According to HSE06@PBE, a 2D sheet of Zn₂GeP₂Cl₂ (C2) (2 monolayers) has a calculated VBM–CBM gap of 0.78 eV.
According to PBE, the (10-10) surface of PbSn2SSe2 (P-3m1) (3.6 Å film) has a calculated VBM–CBM gap of 0.32 eV.
At the PBEsol level, SnSi₄ (C2) shows a maximum zone-centre vibrational frequency of the computational cell of 487.9 cm-1.
According to MACE-MPA-0 (machine-learned potential), an Al₄HgNi(112̄0) slab (R3̄m) (film thickness 6.2 Å) has a surface energy of 1.00 J m-2.